DFT results

crystal	symmetry	system	theory	remark	result
MgZr₃Ir₂NiAlGa	No. 6	-	TM	doubtful: it includes the strain energy of another functional's geometry	enthalpy of mixing ΔH_mix from the Amm2 end members MgZr₃Ir₂NiAl₂ and MgZr₃Ir₂NiGa₂ -1.083 meV atom⁻¹
Sc₄Rh₂AuCu	No. 166	(10-10) surface, 4.0 Å film	PBEsol	-	E_surf 1.6 J/m^2
TiMo₃Ga₂C₂	No. 156	W dopant on a Mo site (site 2 of 3), 1 in 12	PBEsol	-	density of states within about 0.4 eV of the Fermi energy 0.489 states/eV per atom
Y₄Rh₃Bi₈	No. 115	neutral Y antisite on the Rh site (site 2 of 3), 30-atom cell	optB88-vdW	-	density of states within about 0.4 eV of the Fermi energy 0.634 states/eV per atom
YPd₃S₄	No. 223	P dopant on a S site, 1 in 16	MACE-MPA-0 (machine-learned potential)	-	substitutional energy 0.9 eV
B2 VRu	Pm-3m	Ca substituting for V, 25% Ca	TM	-	density of states within about 0.4 eV of the Fermi energy 0.975 states/eV per atom
ordered Ga₀.₂Al₀.₈N	No. 8	neutral Al monovacancy (site 3 of 4), 50-atom cell, from the pure elements	PBEsol	-	ΔE_f 9.5 eV
MoNi₃	No. 194	(10-10) surface, 4.3 Å film	BEEF-vdW	-	work function 5.0 eV